| Compound | Space group | Functional | Volume [Å³ per atom] |
|---|---|---|---|
| CaTaWC | Amm2 | r2SCAN | 20.0 |
| Sr6Ge | Pm | r2SCAN | 46.9 |
| GeTaSe4 | P2/c | r2SCAN+rVV10 | 25.9 |
| Fe3GaAl2 | Pmmm | r2SCAN | 12.6 |